Computed values

[DFT-HSE06] tetragonal GeO2, Al–vacancy complex (Al_Ge–Vac_O), charge 0, spin 1/2, about C2v symmetry, nucleus: Ge with 6 O at 1.87 to 1.91 Å, 3.42 Å from the atom with the most spin, mean of 4 alike (remark: this charge is never the stable one; the isotropic part lacks core polarization): ⁷³Ge principal hyperfine coupling constant of smallest magnitude = -12.0 MHz, ⁷³Ge hyperfine principal value A2 (ordered by magnitude) = -12.0 MHz, principal component of A(⁷³Ge) with the largest absolute value = -12.9 MHz
[DFT-HSE06] Ge-I, H interstitial (H_i), at the measured lattice, charge 0, spin 1/2, about D3d symmetry, nucleus: Ge with 1 H at 1.68 Å and 3 Ge at 2.41 to 2.42 Å, with the most spin, mean of 2 alike (remark: this charge is never the stable one; probably depends on the cell's size; the isotropic part lacks core polarization): ⁷³Ge principal hyperfine coupling constant of smallest magnitude = -55.7 MHz, ⁷³Ge hyperfine principal value A2 (ordered by magnitude) = -55.7 MHz, principal component of A(⁷³Ge) with the largest absolute value = -87.1 MHz